Relaxed structures from a DFT study of these cases:
- a layer of atomic H on the Si-terminated TaSi2(10-12) surface; 9.8 H atoms/nm²
- subsurface interstitial H under the Si-terminated TaSi2(10-12) surface
- inward diffusion of H at the Si-terminated TaSi2(10-12) surface
- outward diffusion of H at the Si-terminated TaSi2(10-12) surface
- the transition state for diffusion of H into the Si-terminated TaSi2(10-12) surface

They can include metastable forms, forms that only their symmetry keeps from distorting, and reference structures, such as a clean host or a free molecule. Many lattices were held, and may come from another functional. Learned potentials proposed many of the starting structures, and made any amorphous part.

A slab (10 H, 52 Si and 24 Ta atoms), relaxed in rev-vdW-DF2 with the first 24 atoms held:
86
Lattice="9.6002 0 0 0 10.607 0 0 0 23.9" pbc="T T F"
Si 1.147 6.573 5.538
Si 5.947 6.573 5.538
Si 3.547 10.157 5.5
Si 8.347 10.157 5.5
Si 2.4 2.47 5.988
Si 7.2 2.47 5.988
Si 3.654 5.536 6.361
Si 8.454 5.536 6.361
Ta 1.2 9.047 6.38
Ta 6 9.047 6.38
Ta 0 1.433 6.81
Ta 4.8 1.433 6.81
Ta 1.2 4.425 7.24
Ta 6 4.425 7.24
Si 3.654 7.937 7.259
Si 8.454 7.937 7.259
Si 2.4 0.395 7.632
Si 7.2 0.395 7.632
Si 3.547 3.315 8.12
Si 8.347 3.315 8.12
Si 1.147 6.899 8.082
Si 5.947 6.899 8.082
Si 0 9.819 8.569
Si 4.8 9.819 8.569
Si 1.251 2.266 8.936
Si 6.051 2.266 8.936
Ta 3.593 5.788 8.98
Ta 8.393 5.788 8.98
Ta 2.387 8.773 9.408
Ta 7.187 8.773 9.408
Ta 3.597 1.162 9.835
Ta 8.397 1.162 9.835
Si 1.251 4.676 9.818
Si 6.051 4.676 9.818
Si 4.789 7.757 10.218
Si 9.589 7.757 10.218
Si 1.145 0.074 10.702
Si 5.946 0.074 10.702
Si 3.54 3.644 10.676
Si 8.34 3.644 10.676
Si 2.379 6.598 11.138
Si 7.179 6.598 11.138
Si 3.642 9.643 11.547
Si 8.443 9.643 11.547
Ta 1.189 2.554 11.584
Ta 5.989 2.553 11.584
Ta 4.78 5.563 11.939
Ta 9.58 5.563 11.938
Si 3.636 1.431 12.433
Si 8.437 1.431 12.433
Ta 1.184 8.533 12.431
Ta 5.984 8.533 12.431
Si 2.396 4.534 12.764
Si 7.196 4.534 12.764
Si 1.11 0.38 13.29
Si 5.909 0.381 13.29
Si 3.528 7.431 13.281
Si 8.328 7.432 13.28
Si 4.734 3.263 13.806
Si 9.534 3.263 13.807
Si 1.225 6.41 14.119
Si 6.026 6.409 14.118
Ta 3.534 9.866 14.142
Ta 8.333 9.867 14.142
Ta 2.344 2.291 14.509
Ta 7.145 2.291 14.509
Ta 3.656 5.314 14.961
Ta 8.456 5.314 14.961
Si 1.104 8.822 15.02
Si 5.909 8.824 15.019
Si 4.707 1.257 15.29
Si 9.508 1.257 15.29
Si 1.313 4.415 15.567
Si 6.113 4.414 15.567
H 2.165 9.992 15.559
H 6.963 10.002 15.556
Si 3.989 7.74 15.914
Si 8.78 7.741 15.914
H 1.262 1.592 16.145
H 6.061 1.593 16.146
H 2.445 5.469 16.431
H 7.244 5.467 16.431
H 0.065 4.729 16.541
H 4.865 4.729 16.541
H 3.681 8.223 17.312
H 8.474 8.224 17.312

A slab (10 H, 52 Si and 24 Ta atoms), relaxed in rev-vdW-DF2 with the first 24 atoms held:
86
Lattice="9.6002 0 0 0 10.607 0 0 0 23.9" pbc="T T F"
Si 1.147 6.573 5.538
Si 5.947 6.573 5.538
Si 3.547 10.157 5.5
Si 8.347 10.157 5.5
Si 2.4 2.47 5.988
Si 7.2 2.47 5.988
Si 3.654 5.536 6.361
Si 8.454 5.536 6.361
Ta 1.2 9.047 6.38
Ta 6 9.047 6.38
Ta 0 1.433 6.81
Ta 4.8 1.433 6.81
Ta 1.2 4.425 7.24
Ta 6 4.425 7.24
Si 3.654 7.937 7.259
Si 8.454 7.937 7.259
Si 2.4 0.395 7.632
Si 7.2 0.395 7.632
Si 3.547 3.315 8.12
Si 8.347 3.315 8.12
Si 1.147 6.899 8.082
Si 5.947 6.899 8.082
Si 0 9.819 8.569
Si 4.8 9.819 8.569
Si 1.251 2.268 8.935
Si 6.054 2.265 8.934
Ta 3.592 5.786 8.979
Ta 8.394 5.788 8.978
Ta 2.389 8.772 9.409
Ta 7.188 8.775 9.413
Ta 3.594 1.165 9.834
Ta 8.401 1.161 9.836
Si 1.245 4.676 9.819
Si 6.049 4.676 9.816
Si 9.592 7.749 10.222
Si 4.791 7.756 10.205
Si 1.146 0.068 10.705
Si 5.938 0.073 10.702
Si 3.537 3.646 10.681
Si 8.344 3.649 10.684
Si 2.383 6.579 11.145
Si 7.19 6.573 11.147
Si 3.641 9.646 11.545
Ta 5.989 2.548 11.568
Ta 1.182 2.551 11.567
Si 8.449 9.635 11.555
Ta 4.8 5.544 11.951
Ta 9.593 5.561 11.96
Si 8.434 1.436 12.438
Si 3.653 1.455 12.448
Ta 1.179 8.521 12.436
Ta 5.997 8.513 12.39
Si 2.401 4.53 12.777
Si 7.197 4.515 12.783
Si 3.542 7.422 13.239
Si 1.102 0.386 13.278
Si 5.959 0.37 13.252
Si 8.317 7.417 13.296
Si 9.554 3.246 13.814
Si 4.787 3.314 13.793
Ta 3.53 9.895 14.137
Si 1.229 6.393 14.173
Si 6.038 6.416 14.16
Ta 8.352 9.847 14.152
Ta 2.374 2.279 14.576
Ta 7.125 2.314 14.58
Ta 3.613 5.328 14.944
Ta 8.435 5.303 14.92
Si 1.276 8.785 15.044
Si 5.758 8.761 14.975
Si 4.783 1.195 15.333
Si 9.473 1.254 15.305
H 2.177 10.264 15.427
Si 1.314 4.395 15.619
H 6.903 9.789 15.555
Si 6.029 4.434 15.748
Si 3.594 7.751 15.899
Si 8.849 7.754 15.86
H 1.248 1.55 16.134
H 3.633 2.251 16.06
H 6.357 2.825 16.303
H 7.825 6.31 16.353
H 0.024 4.614 16.55
H 2.502 5.259 16.554
H 3.563 8.247 17.327
H 8.698 8.164 17.301

A slab (10 H, 52 Si and 24 Ta atoms), relaxed in rev-vdW-DF2 with the first 24 atoms held:
86
Lattice="9.6002 0 0 0 10.607 0 0 0 23.9" pbc="T T F"
Si 1.147 6.573 5.538
Si 5.947 6.573 5.538
Si 3.547 10.157 5.5
Si 8.347 10.157 5.5
Si 2.4 2.47 5.988
Si 7.2 2.47 5.988
Si 3.654 5.536 6.361
Si 8.454 5.536 6.361
Ta 1.2 9.047 6.38
Ta 6 9.047 6.38
Ta 0 1.433 6.81
Ta 4.8 1.433 6.81
Ta 1.2 4.425 7.24
Ta 6 4.425 7.24
Si 3.654 7.937 7.259
Si 8.454 7.937 7.259
Si 2.4 0.395 7.632
Si 7.2 0.395 7.632
Si 3.547 3.315 8.12
Si 8.347 3.315 8.12
Si 1.147 6.899 8.082
Si 5.947 6.899 8.082
Si 0 9.819 8.569
Si 4.8 9.819 8.569
Si 1.254 2.268 8.932
Si 6.054 2.268 8.932
Ta 3.589 5.784 8.986
Ta 8.389 5.784 8.986
Ta 2.39 8.772 9.41
Ta 7.19 8.772 9.41
Ta 3.596 1.163 9.837
Ta 8.396 1.163 9.837
Si 1.243 4.672 9.818
Si 6.043 4.672 9.818
Si 4.793 7.751 10.212
Si 9.593 7.751 10.212
Si 1.146 0.069 10.692
Si 5.946 0.069 10.692
Si 3.537 3.642 10.68
Si 8.337 3.642 10.68
Si 2.385 6.585 11.154
Si 7.185 6.585 11.154
Si 3.651 9.631 11.547
Si 8.452 9.631 11.547
Ta 1.177 2.547 11.572
Ta 5.977 2.547 11.572
Ta 4.79 5.553 11.956
Ta 9.59 5.553 11.956
Si 3.632 1.414 12.434
Si 8.433 1.414 12.434
Ta 1.187 8.528 12.413
Ta 5.987 8.528 12.413
Si 2.397 4.525 12.77
Si 7.197 4.525 12.77
Si 1.083 0.374 13.25
Si 5.883 0.374 13.25
Si 3.534 7.425 13.256
Si 8.334 7.425 13.256
Si 4.738 3.246 13.796
Si 9.538 3.246 13.796
Ta 3.576 9.854 14.145
Ta 8.376 9.854 14.145
Si 1.203 6.417 14.17
Si 6.003 6.417 14.17
Ta 2.371 2.195 14.58
Ta 7.171 2.195 14.58
Ta 3.627 5.293 14.974
Ta 8.427 5.293 14.974
Si 1.13 8.711 15.046
Si 5.93 8.711 15.046
H 2.38 0.3 15.191
H 7.18 0.3 15.191
Si 4.747 1.282 15.305
Si 9.547 1.282 15.305
Si 1.29 4.379 15.557
Si 6.09 4.379 15.556
Si 3.417 7.777 15.884
Si 8.217 7.777 15.884
H 1.226 1.681 16.232
H 6.026 1.681 16.232
H 0.035 4.687 16.541
H 4.835 4.688 16.54
H 2.422 5.367 16.457
H 7.222 5.367 16.457
H 3.485 8.19 17.336
H 8.286 8.19 17.336

A slab (10 H, 52 Si and 24 Ta atoms), relaxed in rev-vdW-DF2 with the first 24 atoms held:
86
Lattice="9.6002 0 0 0 10.607 0 0 0 23.9" pbc="T T F"
Si 1.147 6.573 5.538
Si 5.947 6.573 5.538
Si 3.547 10.157 5.5
Si 8.347 10.157 5.5
Si 2.4 2.47 5.988
Si 7.2 2.47 5.988
Si 3.654 5.536 6.361
Si 8.454 5.536 6.361
Ta 1.2 9.047 6.38
Ta 6 9.047 6.38
Ta 0 1.433 6.81
Ta 4.8 1.433 6.81
Ta 1.2 4.425 7.24
Ta 6 4.425 7.24
Si 3.654 7.937 7.259
Si 8.454 7.937 7.259
Si 2.4 0.395 7.632
Si 7.2 0.395 7.632
Si 3.547 3.315 8.12
Si 8.347 3.315 8.12
Si 1.147 6.899 8.082
Si 5.947 6.899 8.082
Si 0 9.819 8.569
Si 4.8 9.819 8.569
Si 1.249 2.263 8.945
Si 6.054 2.264 8.936
Ta 3.593 5.783 8.983
Ta 8.392 5.784 8.983
Ta 2.385 8.777 9.403
Ta 7.188 8.776 9.403
Ta 3.592 1.163 9.829
Ta 8.397 1.167 9.84
Si 1.249 4.664 9.826
Si 6.05 4.668 9.823
Si 4.784 7.758 10.198
Si 9.586 7.754 10.205
Si 1.138 0.071 10.712
Si 5.939 0.071 10.697
Si 3.544 3.643 10.69
Si 8.353 3.644 10.695
Si 2.379 6.595 11.131
Si 7.181 6.591 11.137
Si 3.634 9.633 11.538
Si 8.447 9.634 11.538
Ta 1.199 2.548 11.617
Ta 6.007 2.549 11.591
Ta 4.789 5.579 11.95
Ta 9.588 5.585 11.947
Si 3.651 1.42 12.411
Si 8.441 1.415 12.437
Ta 1.161 8.519 12.406
Ta 5.957 8.522 12.393
Si 2.382 4.566 12.761
Si 7.208 4.551 12.76
Si 3.51 7.427 13.24
Si 8.321 7.439 13.246
Si 5.918 0.339 13.297
Si 1.166 0.329 13.355
Si 4.753 3.265 13.798
Si 9.526 3.198 13.9
Ta 3.586 9.831 14.119
Ta 8.352 9.888 14.099
Si 1.188 6.447 14.177
Si 5.995 6.438 14.173
Ta 2.378 2.325 14.479
Ta 7.123 2.257 14.505
Ta 3.625 5.299 14.969
Ta 8.424 5.302 14.975
Si 1.165 8.808 15.05
Si 5.986 8.754 15.022
Si 4.694 1.231 15.262
H 7.79 0.601 15.398
Si 0.156 1.182 15.477
Si 1.298 4.423 15.576
Si 6.097 4.4 15.568
Si 3.75 7.788 15.844
Si 8.505 7.836 15.84
H 1.826 1.615 16.087
H 5.994 1.657 16.144
H 2.45 5.491 16.449
H 4.839 4.681 16.542
H 7.247 5.476 16.454
H 0.053 4.724 16.56
H 9.476 1.138 16.95
H 3.748 8.16 17.308
H 8.441 8.193 17.308

A slab (10 H, 52 Si and 24 Ta atoms), relaxed in rev-vdW-DF2 with the first 24 atoms held:
86
Lattice="9.6002 0 0 0 10.607 0 0 0 23.9" pbc="T T F"
Si 1.147 6.573 5.538
Si 5.947 6.573 5.538
Si 3.547 10.157 5.5
Si 8.347 10.157 5.5
Si 2.4 2.47 5.988
Si 7.2 2.47 5.988
Si 3.654 5.536 6.361
Si 8.454 5.536 6.361
Ta 1.2 9.047 6.38
Ta 6 9.047 6.38
Ta 0 1.433 6.81
Ta 4.8 1.433 6.81
Ta 1.2 4.425 7.24
Ta 6 4.425 7.24
Si 3.654 7.937 7.259
Si 8.454 7.937 7.259
Si 2.4 0.395 7.632
Si 7.2 0.395 7.632
Si 3.547 3.315 8.12
Si 8.347 3.315 8.12
Si 1.147 6.899 8.082
Si 5.947 6.899 8.082
Si 0 9.819 8.569
Si 4.8 9.819 8.569
Si 1.256 2.263 8.935
Si 6.056 2.264 8.934
Ta 3.59 5.782 8.982
Ta 8.388 5.784 8.985
Ta 2.386 8.777 9.408
Ta 7.19 8.775 9.409
Ta 3.598 1.165 9.836
Ta 8.394 1.164 9.843
Si 1.244 4.668 9.821
Si 6.044 4.673 9.818
Si 4.791 7.749 10.207
Si 9.585 7.752 10.194
Si 1.131 0.068 10.704
Si 5.942 0.067 10.701
Si 3.546 3.643 10.681
Si 8.336 3.642 10.688
Si 2.383 6.577 11.13
Si 7.183 6.589 11.15
Si 3.648 9.63 11.537
Ta 1.183 2.544 11.583
Ta 5.983 2.551 11.569
Si 8.453 9.63 11.551
Ta 4.793 5.56 11.96
Ta 9.588 5.564 11.95
Si 3.644 1.424 12.429
Ta 1.177 8.498 12.378
Ta 5.968 8.527 12.411
Si 8.418 1.415 12.45
Si 2.394 4.533 12.767
Si 7.195 4.549 12.764
Si 3.518 7.425 13.227
Si 1.212 0.315 13.288
Si 5.904 0.375 13.276
Si 8.331 7.432 13.255
Si 4.77 3.25 13.796
Si 9.535 3.282 13.775
Ta 3.602 9.835 14.121
Ta 8.376 9.88 14.144
Si 5.999 6.418 14.175
Si 1.199 6.461 14.182
Ta 2.346 2.307 14.512
Ta 7.185 2.197 14.678
Ta 3.631 5.284 14.973
Ta 8.419 5.327 14.968
Si 5.936 8.707 15.042
Si 1.167 8.79 15.016
H 7.305 0.323 15.342
Si 0.036 1.233 15.252
Si 4.644 1.246 15.289
Si 1.277 4.423 15.566
Si 6.095 4.38 15.585
Si 3.513 7.786 15.843
Si 8.22 7.808 15.877
H 1.319 1.517 16.185
H 5.942 1.662 16.197
H 8.484 2.134 16.158
H 2.439 5.458 16.445
H 0.03 4.739 16.547
H 4.827 4.69 16.549
H 7.222 5.369 16.468
H 3.576 8.164 17.305
H 8.294 8.227 17.329

A slab (10 H, 52 Si and 24 Ta atoms), relaxed in rev-vdW-DF2 with the first 24 atoms held:
86
Lattice="9.6002 0 0 0 10.607 0 0 0 23.9" pbc="T T F"
Si 1.147 6.573 5.538
Si 5.947 6.573 5.538
Si 3.547 10.157 5.5
Si 8.347 10.157 5.5
Si 2.4 2.47 5.988
Si 7.2 2.47 5.988
Si 3.654 5.536 6.361
Si 8.454 5.536 6.361
Ta 1.2 9.047 6.38
Ta 6 9.047 6.38
Ta 0 1.433 6.81
Ta 4.8 1.433 6.81
Ta 1.2 4.425 7.24
Ta 6 4.425 7.24
Si 3.654 7.937 7.259
Si 8.454 7.937 7.259
Si 2.4 0.395 7.632
Si 7.2 0.395 7.632
Si 3.547 3.315 8.12
Si 8.347 3.315 8.12
Si 1.147 6.899 8.082
Si 5.947 6.899 8.082
Si 0 9.819 8.569
Si 4.8 9.819 8.569
Si 1.254 2.271 8.932
Si 6.047 2.267 8.929
Ta 3.592 5.788 8.988
Ta 8.389 5.788 8.979
Ta 2.391 8.769 9.408
Ta 7.194 8.772 9.412
Ta 3.604 1.164 9.834
Si 1.246 4.679 9.813
Si 6.049 4.675 9.821
Ta 8.389 1.159 9.853
Si 4.793 7.751 10.211
Si 9.598 7.756 10.228
Si 1.137 0.062 10.661
Si 5.947 0.061 10.705
Si 3.545 3.647 10.668
Si 8.318 3.638 10.674
Si 2.372 6.594 11.153
Si 7.202 6.58 11.166
Ta 5.982 2.546 11.553
Ta 1.18 2.555 11.57
Si 3.644 9.627 11.552
Si 8.443 9.633 11.572
Ta 9.58 5.516 11.949
Ta 4.789 5.564 11.952
Si 3.66 1.408 12.422
Ta 5.982 8.513 12.397
Si 8.406 1.43 12.484
Ta 1.177 8.536 12.459
Si 2.412 4.518 12.758
Si 7.197 4.522 12.781
Si 1.079 0.436 13.134
Si 5.903 0.336 13.311
Si 3.543 7.427 13.256
Si 8.344 7.43 13.302
Si 4.752 3.253 13.803
Si 9.527 3.251 13.797
Si 1.211 6.332 14.101
Ta 3.506 9.861 14.142
Si 6.011 6.447 14.184
Ta 8.377 9.899 14.168
Ta 2.391 2.288 14.496
Ta 7.131 2.235 14.642
Ta 3.63 5.311 14.954
Ta 8.425 5.324 14.954
Si 5.947 8.801 15.019
Si 1.261 8.552 15.168
Si 4.7 1.25 15.298
H 7.873 0.664 15.436
Si 1.005 0.323 15.458
Si 1.303 4.338 15.589
Si 6.076 4.415 15.576
Si 3.666 7.772 15.885
Si 8.617 7.784 15.903
H 6.004 1.609 16.201
H 1.466 1.777 16.166
H 8.025 2.508 16.187
H 2.419 5.39 16.436
H 0.062 4.678 16.537
H 4.828 4.743 16.546
H 7.219 5.348 16.468
H 3.731 8.179 17.339
H 8.389 8.217 17.335

A slab (10 H, 52 Si and 24 Ta atoms), relaxed in rev-vdW-DF2 with the first 24 atoms held:
86
Lattice="9.6002 0 0 0 10.607 0 0 0 23.9" pbc="T T F"
Si 1.147 6.573 5.538
Si 5.947 6.573 5.538
Si 3.547 10.157 5.5
Si 8.347 10.157 5.5
Si 2.4 2.47 5.988
Si 7.2 2.47 5.988
Si 3.654 5.536 6.361
Si 8.454 5.536 6.361
Ta 1.2 9.047 6.38
Ta 6 9.047 6.38
Ta 0 1.433 6.81
Ta 4.8 1.433 6.81
Ta 1.2 4.425 7.24
Ta 6 4.425 7.24
Si 3.654 7.937 7.259
Si 8.454 7.937 7.259
Si 2.4 0.395 7.632
Si 7.2 0.395 7.632
Si 3.547 3.315 8.12
Si 8.347 3.315 8.12
Si 1.147 6.899 8.082
Si 5.947 6.899 8.082
Si 0 9.819 8.569
Si 4.8 9.819 8.569
Si 1.255 2.268 8.93
Si 6.05 2.261 8.934
Ta 3.592 5.788 8.986
Ta 8.39 5.786 8.98
Ta 2.393 8.771 9.408
Ta 7.192 8.773 9.415
Ta 3.601 1.161 9.825
Ta 8.393 1.16 9.845
Si 1.246 4.675 9.817
Si 6.05 4.67 9.823
Si 0.002 7.756 10.219
Si 4.786 7.754 10.205
Si 1.15 0.07 10.684
Si 5.943 0.063 10.707
Si 3.545 3.648 10.672
Si 8.337 3.638 10.672
Si 2.372 6.591 11.155
Si 7.196 6.579 11.151
Ta 5.994 2.539 11.59
Ta 1.193 2.551 11.56
Si 3.64 9.637 11.56
Si 8.447 9.63 11.556
Ta 4.789 5.572 11.948
Ta 9.584 5.522 11.973
Si 3.658 1.424 12.4
Ta 1.177 8.538 12.442
Ta 5.978 8.509 12.391
Si 8.445 1.42 12.458
Si 2.407 4.537 12.759
Si 7.191 4.538 12.763
Si 1.078 0.414 13.188
Si 5.926 0.317 13.322
Si 3.537 7.442 13.262
Si 8.328 7.438 13.265
Si 4.744 3.278 13.801
Si 9.555 3.258 13.767
Si 1.22 6.377 14.136
Ta 8.382 9.906 14.142
Si 6.013 6.457 14.187
Ta 3.502 9.89 14.173
Ta 2.392 2.269 14.527
Ta 7.114 2.266 14.51
Ta 3.631 5.335 14.951
Ta 8.432 5.279 14.974
Si 5.948 8.811 15.021
Si 1.16 8.687 15.098
Si 4.735 1.277 15.26
H 8.074 0.784 15.394
Si 1.305 4.325 15.575
Si 6.095 4.411 15.571
Si 1.053 0.392 15.651
Si 3.563 7.791 15.885
Si 8.519 7.787 15.864
H 6.064 1.634 16.13
H 1.669 2.775 16.249
H 0.038 4.643 16.533
H 4.843 4.717 16.539
H 2.437 5.244 16.468
H 7.271 5.438 16.47
H 0.665 0.46 17.109
H 3.616 8.239 17.33
H 8.412 8.151 17.328

A slab (10 H, 52 Si and 24 Ta atoms), relaxed in rev-vdW-DF2 with the first 24 atoms held:
86
Lattice="9.6002 0 0 0 10.607 0 0 0 23.9" pbc="T T F"
Si 1.147 6.573 5.538
Si 5.947 6.573 5.538
Si 3.547 10.157 5.5
Si 8.347 10.157 5.5
Si 2.4 2.47 5.988
Si 7.2 2.47 5.988
Si 3.654 5.536 6.361
Si 8.454 5.536 6.361
Ta 1.2 9.047 6.38
Ta 6 9.047 6.38
Ta 0 1.433 6.81
Ta 4.8 1.433 6.81
Ta 1.2 4.425 7.24
Ta 6 4.425 7.24
Si 3.654 7.937 7.259
Si 8.454 7.937 7.259
Si 2.4 0.395 7.632
Si 7.2 0.395 7.632
Si 3.547 3.315 8.12
Si 8.347 3.315 8.12
Si 1.147 6.899 8.082
Si 5.947 6.899 8.082
Si 0 9.819 8.569
Si 4.8 9.819 8.569
Si 1.254 2.262 8.94
Si 6.05 2.263 8.939
Ta 3.594 5.783 8.982
Ta 8.392 5.782 8.98
Ta 2.385 8.776 9.406
Ta 7.186 8.778 9.398
Ta 3.595 1.164 9.84
Ta 8.389 1.163 9.842
Si 1.25 4.664 9.824
Si 6.05 4.669 9.819
Si 4.793 7.754 10.205
Si 9.579 7.76 10.188
Si 1.129 0.067 10.712
Si 5.937 0.07 10.714
Si 3.545 3.641 10.688
Si 8.335 3.642 10.689
Si 2.387 6.581 11.13
Si 7.182 6.593 11.137
Si 3.65 9.639 11.538
Si 8.438 9.629 11.544
Ta 1.197 2.54 11.595
Ta 5.991 2.555 11.581
Ta 4.794 5.569 11.947
Ta 9.587 5.576 11.946
Si 3.644 1.422 12.447
Si 8.431 1.414 12.44
Ta 1.173 8.506 12.362
Ta 5.967 8.525 12.407
Si 2.401 4.54 12.762
Si 7.181 4.553 12.772
Si 3.53 7.438 13.241
Si 8.32 7.442 13.248
Si 1.167 0.3 13.347
Si 5.963 0.341 13.348
Si 9.544 3.331 13.739
Si 4.729 3.26 13.809
Ta 3.58 9.855 14.116
Si 1.211 6.449 14.156
Si 6.004 6.463 14.168
Ta 8.399 9.86 14.17
Ta 2.312 2.289 14.537
Ta 7.145 2.317 14.569
Ta 8.437 5.342 14.948
Ta 3.632 5.311 14.958
Si 1.287 8.778 15
Si 6.014 8.828 15.053
Si 9.495 1.315 15.222
Si 4.715 1.231 15.278
Si 1.295 4.424 15.583
Si 6.092 4.436 15.582
Si 3.93 7.799 15.84
Si 8.772 7.8 15.847
H 8.899 10.508 15.919
H 6.107 1.505 16.106
H 8.361 2.217 16.108
H 1.184 1.547 16.178
H 7.233 5.443 16.447
H 2.441 5.506 16.434
H 4.836 4.744 16.549
H 0.04 4.753 16.54
H 3.783 8.164 17.298
H 8.76 8.16 17.316

A slab (10 H, 52 Si and 24 Ta atoms), relaxed in rev-vdW-DF2 with the first 24 atoms held:
86
Lattice="9.6002 0 0 0 10.607 0 0 0 23.9" pbc="T T F"
Si 1.147 6.573 5.538
Si 5.947 6.573 5.538
Si 3.547 10.157 5.5
Si 8.347 10.157 5.5
Si 2.4 2.47 5.988
Si 7.2 2.47 5.988
Si 3.654 5.536 6.361
Si 8.454 5.536 6.361
Ta 1.2 9.047 6.38
Ta 6 9.047 6.38
Ta 0 1.433 6.81
Ta 4.8 1.433 6.81
Ta 1.2 4.425 7.24
Ta 6 4.425 7.24
Si 3.654 7.937 7.259
Si 8.454 7.937 7.259
Si 2.4 0.395 7.632
Si 7.2 0.395 7.632
Si 3.547 3.315 8.12
Si 8.347 3.315 8.12
Si 1.147 6.899 8.082
Si 5.947 6.899 8.082
Si 0 9.819 8.569
Si 4.8 9.819 8.569
Si 1.251 2.26 8.944
Si 6.053 2.263 8.935
Ta 3.589 5.782 8.981
Ta 8.395 5.782 8.982
Ta 2.386 8.778 9.402
Ta 7.184 8.776 9.402
Ta 3.598 1.164 9.832
Ta 8.396 1.168 9.845
Si 1.247 4.664 9.822
Si 6.051 4.665 9.822
Si 4.782 7.753 10.197
Si 9.586 7.754 10.197
Si 1.137 0.068 10.72
Si 5.934 0.068 10.708
Si 3.548 3.646 10.688
Si 8.333 3.639 10.694
Si 2.377 6.586 11.134
Si 7.188 6.577 11.142
Si 3.638 9.642 11.544
Si 8.442 9.624 11.526
Ta 1.203 2.544 11.605
Ta 5.989 2.55 11.573
Ta 4.793 5.582 11.948
Ta 9.591 5.547 11.956
Si 3.639 1.422 12.421
Ta 1.165 8.517 12.382
Ta 5.965 8.514 12.386
Si 8.435 1.414 12.46
Si 7.186 4.538 12.782
Si 2.403 4.553 12.761
Si 3.519 7.443 13.236
Si 8.326 7.418 13.24
Si 5.946 0.337 13.333
Si 1.136 0.316 13.443
Si 4.743 3.264 13.802
Si 9.542 3.292 13.781
Ta 3.559 9.858 14.129
Ta 8.339 9.857 14.068
Si 1.208 6.469 14.16
Si 6.009 6.455 14.185
Ta 2.336 2.347 14.515
Ta 7.15 2.267 14.598
Ta 3.633 5.326 14.936
Ta 8.423 5.349 14.96
Si 1.161 8.818 15.021
Si 6 8.816 15.016
Si 4.698 1.251 15.264
Si 9.449 1.153 15.478
Si 1.29 4.411 15.575
Si 6.086 4.411 15.579
Si 3.787 7.8 15.842
Si 8.523 7.839 15.846
H 6.061 1.503 16.136
H 8.28 2.303 16.114
H 1.661 2.89 16.276
H 4.81 4.692 16.525
H 0.03 4.773 16.531
H 2.442 5.338 16.456
H 7.222 5.384 16.468
H 0.315 0.854 16.875
H 3.745 8.197 17.301
H 8.497 8.248 17.302

A slab (10 H, 52 Si and 24 Ta atoms), relaxed in rev-vdW-DF2 with the first 24 atoms held:
86
Lattice="9.6002 0 0 0 10.607 0 0 0 23.9" pbc="T T F"
Si 1.147 6.573 5.538
Si 5.947 6.573 5.538
Si 3.547 10.157 5.5
Si 8.347 10.157 5.5
Si 2.4 2.47 5.988
Si 7.2 2.47 5.988
Si 3.654 5.536 6.361
Si 8.454 5.536 6.361
Ta 1.2 9.047 6.38
Ta 6 9.047 6.38
Ta 0 1.433 6.81
Ta 4.8 1.433 6.81
Ta 1.2 4.425 7.24
Ta 6 4.425 7.24
Si 3.654 7.937 7.259
Si 8.454 7.937 7.259
Si 2.4 0.395 7.632
Si 7.2 0.395 7.632
Si 3.547 3.315 8.12
Si 8.347 3.315 8.12
Si 1.147 6.899 8.082
Si 5.947 6.899 8.082
Si 0 9.819 8.569
Si 4.8 9.819 8.569
Si 1.254 2.259 8.938
Si 6.053 2.264 8.936
Ta 3.591 5.784 8.983
Ta 8.389 5.784 8.988
Ta 2.389 8.776 9.406
Ta 7.189 8.776 9.404
Ta 3.596 1.163 9.84
Ta 8.392 1.164 9.838
Si 1.247 4.666 9.82
Si 6.047 4.672 9.817
Si 4.794 7.753 10.215
Si 9.582 7.754 10.193
Si 1.13 0.067 10.711
Si 5.945 0.061 10.707
Si 3.539 3.644 10.682
Si 8.34 3.64 10.681
Si 2.38 6.579 11.133
Si 7.176 6.6 11.151
Si 3.643 9.634 11.54
Si 8.454 9.623 11.541
Ta 1.195 2.546 11.587
Ta 5.982 2.554 11.572
Ta 4.788 5.56 11.947
Ta 9.585 5.565 11.943
Si 3.622 1.433 12.434
Si 8.435 1.417 12.441
Ta 1.171 8.503 12.371
Ta 5.95 8.529 12.473
Si 2.392 4.539 12.775
Si 7.204 4.518 12.771
Si 3.507 7.415 13.24
Si 1.198 0.327 13.321
Si 5.893 0.451 13.254
Si 8.332 7.411 13.261
Si 4.753 3.25 13.818
Si 9.549 3.274 13.778
Si 6.012 6.374 14.129
H 6.599 9.491 14.068
Ta 3.596 9.84 14.117
Ta 8.455 9.848 14.102
Si 1.186 6.453 14.185
Ta 2.34 2.298 14.539
Ta 7.178 2.274 14.619
Ta 3.613 5.304 14.986
Ta 8.418 5.323 14.964
Si 1.165 8.786 14.999
Si 4.715 1.205 15.298
Si 9.517 1.209 15.295
Si 5.739 8.494 15.267
Si 1.269 4.404 15.582
Si 6.086 4.391 15.608
Si 3.297 7.782 15.911
Si 8.167 7.826 15.886
H 6.095 1.459 16.142
H 8.387 2.275 16.127
H 1.204 1.535 16.199
H 0.016 4.721 16.549
H 2.41 5.446 16.454
H 7.221 5.418 16.459
H 4.826 4.727 16.565
H 8.381 8.191 17.339
H 3.302 8.194 17.365
